La₂Rh₂Au (P4/mbm, no. 127), (100)-oriented surface, 3.7 Å slab by HSE06 hybrid DFT → computed E_gap 0.00 eV
BiAlO₃, (100) film, ca. 8 Å thick, in the ordered crystal's own setting by HLE17 → computed E_gap 3.14 eV
Zr8Cr3Pt (C222) by DFT (PBEsol) → computed E_gap 0.00 eV
LaBiO2Te (I4mm) by HSE03 → computed E_gap 1.25 eV